Calculated properties

compound; symmetry; method; net magnetic moment [μB/atom]
Ba2 K2 Ni3 O12 Te1; P-3m1, No. 164; r2SCAN+U; 0.00